- TaTi3O8 [No. 47]: MACE-MPA-0 (machine-learned potential) bulk modulus 193 GPa
- RhCoAl2 [No. 123]: GGA-PBE bulk modulus 186 GPa
- NiAuCu2In2 [P3m1]: MACE-MPA-0 (machine-learned potential) bulk modulus 111 GPa
- TiAl2GaO6 [R3]: SevenNet-l3i5 (machine-learned potential) bulk modulus 218 GPa
- Al5P2As3 [No. 160]: SevenNet-0 (machine-learned potential) bulk modulus 77 GPa
- WGeSi [No. 12]: PET-OMAD-S (machine-learned potential) bulk modulus 199 GPa
- InCu3O2 [No. 166]: GGA-PBE bulk modulus 47 GPa
- Mo4S4Se3Te [No. 6]: PET-OMAD-S+D3(BJ) (machine-learned potential) bulk modulus 75 GPa